## hollandite-type KRu₄O₈
r²SCAN results
average K Bader charge: 0.88 e
average Ru Bader charge: 1.77 e
average O Bader charge: -1.00 e

## cubic Y₆CoIn₂ [Fm3̄m]
r²SCAN results
L*: 76
a* coordinate in CIELAB color space: 0.00
yellowness (b*): 8
chroma (C*ab): 8